Calculated properties

| compound | system | theory | remark | ⁷¹Ga C_Q [MHz] |
|---|---|---|---|---|
| a-InGaZnO₄ (low density, 5.53 g/cc) | Ga atom (bonded to 4 O; 2.61 Å from the defect) at interstitial H (charge -1; as a hydroxyl; nearest metals Zn at 2.4 Å, Ga at 2.4 Å, Ga at 2.5 Å, Ga at 2.6 Å and In at 2.7 Å) | LAK on r2SCAN geometries | such values missed their lab check; a learned potential made the glass; metals trap two of the electrons, and in HSE06 such forms are almost never as stable as charge +1; includes a lasting rearrangement of the glass | 16.9 |